Simulation summary

Ir2CrAl in No. 123 by DFT (r2SCAN) → Bader volume averaged over Ir sites 20.3 Å³, Bader volume averaged over Cr sites 9.4 Å³, Bader volume averaged over Al sites 4.1 Å³
Cu4AuGe in Imma by DFT (r2SCAN) → Bader volume averaged over Cu sites 11.7 Å³, Bader volume averaged over Au sites 18.4 Å³, Bader volume averaged over Ge sites 15.2 Å³
Zr2CoRhSb2 in No. 6 by DFT (r2SCAN) → Bader volume averaged over Zr sites 14.7 Å³, Bader volume averaged over Co sites 16.1 Å³, Bader volume averaged over Rh sites 21.3 Å³, Bader volume averaged over Sb sites 25.8 Å³
Y3AuC in No. 62 by DFT (r2SCAN) → Bader volume averaged over Y sites 16.9 Å³, Bader volume averaged over Au sites 41.7 Å³, Bader volume averaged over C sites 20.6 Å³
YScCr2Si2C in Cm by DFT (r2SCAN) → Bader volume averaged over Y sites 14.5 Å³, Bader volume averaged over Sc sites 11.3 Å³, Bader volume averaged over Cr sites 12.4 Å³, Bader volume averaged over Si sites 22.1 Å³, Bader volume averaged over C sites 15.0 Å³
Na3LiWO5 in No. 2 by DFT (r2SCAN) → Bader volume averaged over Na sites 7.8 Å³, Bader volume averaged over Li sites 3.2 Å³, Bader volume averaged over W sites 8.8 Å³, Bader volume averaged over O sites 15.5 Å³
Zr(HPO3)2 in No. 164 by r²SCAN+rVV10 → Bader volume averaged over Zr sites 10.0 Å³, Bader volume averaged over H sites 9.3 Å³, Bader volume averaged over P sites 3.6 Å³, Bader volume averaged over O sites 16.7 Å³
TlCeSe2 in R-3m by r²SCAN+rVV10 → Bader volume averaged over Tl sites 31.8 Å³, Bader volume averaged over Ce sites 21.5 Å³, Bader volume averaged over Se sites 35.4 Å³
Sb2S3 in No. 12 by r²SCAN+rVV10 → Bader volume averaged over Sb sites 22.0 Å³, Bader volume averaged over S sites 27.8 Å³
NH4In(C2O4)2·2H2O in P6222 by r²SCAN+rVV10 → Bader volume averaged over N sites 15.7 Å³, Bader volume averaged over H sites 2.3 Å³, Bader volume averaged over In sites 11.1 Å³, Bader volume averaged over C sites 5.2 Å³, Bader volume averaged over O sites 16.4 Å³
Mg2Mn3TiS8 in No. 12 by DFT (r2SCAN) → Bader volume averaged over Mg sites 6.4 Å³, Bader volume averaged over Mn sites 10.5 Å³, Bader volume averaged over Ti sites 9.0 Å³, Bader volume averaged over S sites 27.8 Å³
LaAlGe in P63/mmc by DFT (r2SCAN) → Bader volume averaged over La sites 24.4 Å³, Bader volume averaged over Al sites 14.3 Å³, Bader volume averaged over Ge sites 32.3 Å³
La3NpO8 in No. 63 by DFT (r2SCAN) → Bader volume averaged over La sites 18.6 Å³, Bader volume averaged over Np sites 13.0 Å³, Bader volume averaged over O sites 13.9 Å³
CaAg2F6 in No. 2 by r²SCAN+rVV10 → Bader volume averaged over Ag sites 14.9 Å³, Bader volume averaged over Ca sites 11.4 Å³, Bader volume averaged over F sites 13.3 Å³
Ti2Nb3Pd in No. 2 by DFT (r2SCAN) → Bader volume averaged over Ti sites 12.6 Å³, Bader volume averaged over Nb sites 18.1 Å³, Bader volume averaged over Pd sites 22.1 Å³
C10H16N2S2 in C2/c by r²SCAN+rVV10 → Bader volume averaged over C sites 8.2 Å³, Bader volume averaged over H sites 6.1 Å³, Bader volume averaged over N sites 10.8 Å³, Bader volume averaged over S sites 31.3 Å³